r2SCAN+rVV10 predicts that the etch step (*O)2SiF2 + HF(g) → (*O)SiF3 + *OH (HF breaking the Si-O back bond; once the site has reacted with 1 HF) on (10-10) face of α-quartz SiO2 carrying 7.6 vicinal silanol groups per nm² (in-plane cell area of 1.31 nm²) has a Si-F distance at the transition state (a bond that the reaction forms) of 1.97 Å, a O-H distance at the transition state (a bond that the reaction forms) of 1.13 Å, a scissile F–H bond length in the transition structure of 1.23 Å, a scissile Si–O bond length in the transition structure of 1.73 Å and a lower limit of the transition-state imaginary vibrational frequency of 561 cm⁻¹.